First-principles data

Task: estimate the BEEF-vdW result for Ga substituting for Ni in NiAl3 [Pnma] (1 in 8) (remark: doubtful: it includes the strain energy of another functional's geometry).
Answer: substitution energy 2.27 eV

Task: estimate the PET-OMat-S (machine-learned potential) result for a Ni substitutional on Co (Ni$_\text{Co}$) in HfCoSi [P4/nmm, tetragonal] (site fraction 1/8).
Answer: substitution energy 0.08 eV

Task: estimate the HSE06 result for a Sn substitutional on As (Sn$_\text{As}$) (site 1 of 2) in InGa$_5$P$_3$As$_3$ [Pmm2, orthorhombic] (site fraction 1/6).
Answer: substitution energy 2.01 eV

Task: estimate the r²SCAN+D3(BJ) result for a Cl substitutional on O (Cl$_\text{O}$) in Ba$_2$OsBiO$_6$ [R$\bar{3}$, rhombohedral] (site fraction 1/18) (remark: not the ground state; doubtful: it includes the strain energy of another functional's geometry).
Answer: substitution energy 2.08 eV

Task: estimate the r²SCAN result for a substitutional Zn dopant (Zn$_\text{Au}$) in body-centered cubic gold (site fraction 1/54).
Answer: substitution energy -0.39 eV

Q: What does PET-OMat-S (machine-learned potential) give for Bi substituting for Pb (site 1 of 4) in Pb4S3Te [Pm] (1 in 16) (remark: doubtful: it includes the strain energy of another functional's geometry)?
A: The substitution energy is 0.80 eV.

Task: estimate the MS-PBEl result for a Si substitutional on Ge (Si$_\text{Ge}$) (8-fold site) in Ca$_5$Ge$_3$ [I4/mcm, tetragonal] (site fraction 1/12) (remark: doubtful: it includes the strain energy of another functional's geometry).
Answer: substitution energy 0.51 eV

Q: What does LDA give for Zn substituting for Hg (site 2 of 2) in CdHg3Te4 [P-4m2] (1 in 12) (remark: doubtful: it includes the strain energy of another functional's geometry)?
A: The substitution energy is -0.22 eV.

Task: estimate the PBEsol result for As substituting for Au in β-Ti3Au [Pm-3n] (1 in 8).
Answer: substitution energy -0.79 eV

Q: What does r²SCAN give for an Ag substitutional on Cu (Ag$_\text{Cu}$) (site 1 of 2) in famatinite-type Cu$_3$SbSe$_4$ (site fraction 1/12)?
A: The substitution energy is 0.28 eV.

Q: What does PBEsol give for a Sn substitutional on Ga (Sn$_\text{Ga}$) (next to 1 Ga and 3 Ir) in Sc$_3$IrGa$_3$ [C2/m, monoclinic] (site fraction 1/18)?
A: The substitution energy is 0.36 eV.

Q: What does HSE06 give for Ca substituting for Y in YScCu2O2Se2 [P4mm] (1 in 4) (remark: doubtful: it includes the strain energy of another functional's geometry)?
A: The substitution energy is 2.20 eV.

Q: What does BLYP give for an I substitutional on Se (I$_\text{Se}$) (site 3 of 4) in a sheet of PtSSe (site fraction 1/12) (remark: doubtful: it includes the strain energy of another functional's geometry)?
A: The substitution energy is 1.15 eV.

Task: estimate the r²SCAN+D3(BJ) result for a Ga substitutional on In (Ga$_\text{In}$) in D019 Ti$_3$In (site fraction 1/6).
Answer: substitution energy -0.57 eV

Q: What does r²SCAN+rVV10 give for a Cd substitutional on Au (Cd$_\text{Au}$) in L11-ordered AuCu (site fraction 1/16)?
A: The substitution energy is -0.09 eV.

Task: estimate the HSE06 result for Ga substituting for Zn in Ba3Zn2P4 [C2/m] (1 in 8) (remark: doubtful: it includes the strain energy of another functional's geometry).
Answer: substitution energy 0.37 eV

Q: What does PBEsol give for an Al substitutional on Ge (Al$_\text{Ge}$) (4-fold site) in CeIrGe$_3$ [I4mm, tetragonal] (site fraction 1/15)?
A: The substitution energy is -0.28 eV.

Q: What does WC give for a Mo substitutional on Ta (Mo$_\text{Ta}$) in Ba$_2$TiTaO$_6$ [Fm$\bar{3}$m, cubic] (site fraction 1/4) (remark: doubtful: it includes the strain energy of another functional's geometry)?
A: The substitution energy is 2.73 eV.

Task: estimate the HSE06+D3(BJ) result for a Br substitutional on S (Br$_\text{S}$) (site 6 of 7) in W$_4$S$_7$Te [Pm, monoclinic] (site fraction 1/28) (remark: doubtful: a missing or small moment may come from starting with too little spin, or none).
Answer: substitution energy 2.34 eV

Task: estimate the PBEsol result for a Se substitutional on Te (Se$_\text{Te}$) (site 1 of 3) in Cd$_6$STe$_5$ [C222, orthorhombic] (site fraction 1/20).
Answer: substitution energy -0.32 eV

Q: What does r²SCAN+SOC give for a Hf substitutional on Ti (Hf$_\text{Ti}$) in TiMoSi [P31m, trigonal] (site fraction 1/9)?
A: The substitution energy is -0.04 eV.

Task: estimate the PBEsol result for an I substitutional on Te (I$_\text{Te}$) in KTlTe$_2$ [I4/mcm, tetragonal] (site fraction 1/16) (remark: doubtful).
Answer: substitution energy -0.99 eV

Task: estimate the MACE-MPA-0 (machine-learned potential) result for a Sn substitutional on As (Sn$_\text{As}$) in La$_2$PdZnAs$_2$O$_2$ [P$\bar{4}$m2, tetragonal] (site fraction 1/8).
Answer: substitution energy 0.38 eV

Q: What does PET-OMat-S (machine-learned potential) give for a Ge substitutional on Ga (Ge$_\text{Ga}$) in Mn$_2$RhGa [F$\bar{4}$3m, cubic] (site fraction 1/8) (remark: not the ground state)?
A: The substitution energy is 0.01 eV.